Simulation summary

| Crystal | Space group | Functional | Energy of mixing ΔE_mix (reference states: CsNaCd₂Sb₂ and CsNaMg₂Sb₂, both in space group P3̄m1) [meV/atom] |
|---|---|---|---|
| Cs₂Na₂MgCd₃Sb₄ | Cm, #8 | r2SCAN | -1.378 |